Calculated properties

r²SCAN+rVV10 predicts that ordered Mg0.2Cd0.8Te in I-4m2, tetragonal has an a-axis lattice thermal conductivity at 300 K (r2SCAN, phonon BTE) of 3.77 W m-1 K-1, a κL along b at 300 K (r2SCAN, phonon BTE) of 3.77 W m-1 K-1, a κL along c at 300 K (r2SCAN-BTE) of 3.02 W m-1 K-1, a phonon mean free path at which the normalized cumulative κL reaches 0.5 (BTE with r2SCAN, T = 300 K) of 125.8 nm, an isotope-pure κph at T = 300 K, averaged over directions (BTE, r2SCAN) of 3.57 W m-1 K-1 and a four-phonon scattering fraction for heat-carrying modes at 300 K from the Boltzmann transport equation with r2SCAN of 31.4 %.
DFT-r2SCAN gives chalcopyrite ZnSiAs2 an a-axis lattice thermal conductivity at 300 K (r2SCAN, phonon BTE) of 22.56 W m-1 K-1, a κL along b at 300 K (r2SCAN, phonon BTE) of 22.56 W m-1 K-1, a κL along c at 300 K (r2SCAN-BTE) of 20.80 W m-1 K-1, a phonon mean free path at which the normalized cumulative κL reaches 0.5 (BTE with r2SCAN, T = 300 K) of 254.0 nm, an isotope-pure κph at T = 300 K, averaged over directions (BTE, r2SCAN) of 22.85 W m-1 K-1 and a four-phonon scattering fraction for heat-carrying modes at 300 K from the Boltzmann transport equation with r2SCAN of 10.0 %. In experiments on it, the thermal conductivity is 0.14 W/(cm K) (300 K) and the thermal conductivity is 14 W/(m K) (298 K).